[rev-vdW-DF2//r2SCAN+rVV10] NH adsorbed on α-cristobalite SiO2(101) with 2.4 OSiMe3 and 2.4 OH per nm², coverage 0.61 per nm², intact (remark: not checked against measurements; one of several forms of this termination; at best metastable, as a reacted form is lower in r2SCAN+rVV10): adsorption energy (negative if bound) = -0.41 eV
[transition-state theory on PBE0-D3(BJ)] gas-phase reaction InMe2(dmp) + NH3 → InMe2(NH2) + NMe2Pr, dmp: 3-dimethylaminopropyl (remark: not checked against measurements; the barrier from the reactants' complex may be much higher): decadic logarithm of the rate per molecule (s⁻¹) at T = 200 °C with 100 Pa of the co-reactant = -9.3, decadic logarithm of the rate per molecule (s⁻¹) at T = 300 °C with 100 Pa of the co-reactant = -7.2, decadic logarithm of the rate per molecule (s⁻¹) at T = 400 °C with 100 Pa of the co-reactant = -5.8
[PBEsol on HSE06 geometries] anatase TiO2 (space group I41/amd), Ge on Ti's site, charge +1, spin 1/2, about Cs symmetry: net unpaired spin on all germanium atoms combined = -0.01 electrons, net unpaired spin on all oxygen atoms combined = 1.06 electrons, net unpaired spin on all titanium atoms combined = -0.05 electrons
[GGA-PBEsol] wurtzite AlN (space group P6_3mc, No. 186), Pb_Al center, q = -1: distance between Pb and its 3 nearest N neighbours = 2.25 Å, force constant k of the Pb–N stretch (3 nearest N atoms) = 8.4 eV/Å², d(Pb–N) for the 4th nearest N atom = 2.57 Å, Pb–N stretching force constant for the 4th nearest N atom = 2.6 eV/Å²
[r²SCAN] amorphous In-Ga oxide (In:Ga = 1:1), Ga atom (bonded to 4 O; 2.95 Å from the defect) at an O vacancy holding two H (charge +2; as one H on metal and a hydroxyl; the missing O was bonded to 1 In and 2 Ga; nearest metals Ga at 1.6 Å, In at 2.1 Å, Ga at 2.7 Å, Ga at 3.0 Å and In at 3.2 Å) (remark: not checked against measurements; a learned potential made the glass; without the cell's charged background, about 0.2 eV higher per unit of positive charge; with the core hole its sign may differ): initial-state Ga 1s core-level shift (CLS) from the mean Ga binding energy in the defect-free film = -0.07 eV, ΔEB(Ga 1s, initial state) with respect to the same site in the defect-free cell = 0.03 eV
[B2GP-PLYP-D3(BJ)//ωB97X-D3(BJ)] the gas-phase ion-pair formation e⁻ + W(O)H → WH⁺ + O⁻ + e⁻ (remark: not checked against measurements): thermodynamic threshold (T = 0 K) = 13.90 eV
[rev-vdW-DF2//r2SCAN+rVV10] structurally rearranged, initially clean (001) face of monoclinic HfO2 that has adsorbed 8.5 HF molecules per square nanometer, cell area 1.05 nm² (remark: a rebuilt layer, which a real surface needn't reach): ΔV_vac relative to the unmodified surface, referenced to the bulk-like potential in the slab interior = -0.50 eV
[r2SCAN+rVV10] rearranged form of amorphous Al2O3 with OH, after replacing 3.6 OH per nm² by Cl, reaction OH(surface) + 1/2 Cl2(g) → Cl(surface) + 1/2 O2(g) + 1/2 H2(g), 1.11 nm² cell (remark: not checked against measurements; a rebuilt layer, which a real surface needn't reach; one patch of a glass that a learned potential made): ΔEr averaged over coverage from 0 to this value = 1.42 eV
[RPBE on rescaled r2SCAN geometries] Ru (space group P6_3/mmc, No. 194), diffusion of interstitial O (remark: the same calculation in r2SCAN missed its lab check on diffusivities; reaching this path from the most stable site may cost more): migration energy Em along [001] excluding zero-point energy = 0.99 eV, ZPE-corrected migration barrier in the [001] direction (ZPE from r2SCAN) = 0.96 eV
[r2SCAN with semicore states] amorphous InGaZnO4 (cooled at 3 K/ps), O atom (bonded to 2 Ga and 1 Zn at 1.82 to 1.93 Å), defect-free, quenched sample 2 (remark: such values missed their lab check; a learned potential made the glass): C_Q(¹⁷O) = 4.90 MHz
[CCSD(T)//ωB97X-D3(BJ)] reaction Co(NO)(g) + e⁻ → Co(g) + NO⁺(g) + 2e⁻ (remark: not checked against measurements; a ground state's spin is unsure; lacks the spin-orbit correction): thermodynamic threshold (T = 0 K) = 10.49 eV
[PBEsol on r2SCAN geometries] TiN(001)/a-HfO2/TiN(001) stack with 5.2 extra O atoms per nm², Ti vacancy (in the electrode's outer plane; nearest its centre are Ti at 1.6 Å, O at 1.7 Å and N at 2.2 Å) in a stack (remark: atoms' shifts narrowly missed their lab check; one small model of the interface; the stack has a lower, rebuilt form; atoms move off their sites): O 1s ΔBE due to the defect (initial state, single atom, r = 3.1 Å from the defect centre) = 0.00 eV, initial-state Ti 2p core-electron binding energy shift (ΔCEBE) induced by the defect on one atom lying 3.2 Å from its centre, the lower in value of 2 classes at that radius = 0.01 eV, defect-induced Ti 2p core-level binding energy shift (initial-state approximation, single atom at 3.2 Å from the defect centre, higher-valued of 2 groups there) = 0.10 eV, O 1s ΔBE due to the defect (initial state, single atom, r = 3.4 Å from the defect centre) = 0.01 eV, Hf 4f ΔBE due to the defect (initial state, single atom, r = 3.4 Å from the defect centre) = 0.01 eV
[r2SCAN with HSE06 band edges] 4H-SiC, H_i center, at the chemical-potential limit giving the lowest formation energy, Δμ(H) = -0.71 eV (elemental reference) (remark: a lower state may be missing; not checked against measurements): formation energy at the VBM for charge state +1 = 1.34 eV, formation energy at the VBM for charge state 0 = 3.74 eV, formation energy at the VBM for charge state -1 = 4.97 eV, formation energy (EF = Eg/2) = 2.91 eV
[r2SCAN+rVV10] isolated slab with 6 metal-atom layers built from bulk ferroelectric Pca21 Hf0.5Zr0.5O2 in the (101) orientation, Ps along c, interleaved Hf and Zr atomic layers, nothing adsorbed (remark: not checked against measurements; includes the effect of the field from its faces' net charge): surface excess energy per unit area relative to the parent crystal, averaged over both sides = 2.144 J/m², energy above the bulk monoclinic (P21/c) polymorph = 859.7 meV per cation
[HSE] Mg3Cd (space group P6_3/mmc, No. 194), geometry optimized at the r²SCAN level: resistivity–mean free path product for transport along a, constant-λ approximation = 14.1 ×10⁻¹⁶ Ω m², ρ₀λ product along c (constant mean free path approximation) = 15.2 ×10⁻¹⁶ Ω m², product of bulk resistivity and electron mean free path ρ0λ (constant λ, conductivity averaged over directions) = 14.5 ×10⁻¹⁶ Ω m²
[ωB97M-V//ωB97X-D3(BJ)] gas-phase dissociation SiH(NEt2)⁻ → SiH⁻ + NEt2 (remark: not checked against measurements; more diffuse functions might bind the anion more): 0 K dissociation energy = 2.92 eV